Simulation summary

r²SCAN+rVV10 with HSE06 band edges gives Im-3m Fe(110) on Pmn21 Cu2ZnSiS4(010) (remark: this method failed a lab check: a barrier's change between two metals on one substrate) an electron barrier of 1.92 eV and a hole barrier of 0.78 eV.
r²SCAN with HSE06 band edges gives the Hf₅Si₃/Si(110) contact, with Pt segregation (remark: this method failed its lab check) an electron barrier of 0.78 eV and a hole barrier of 0.33 eV.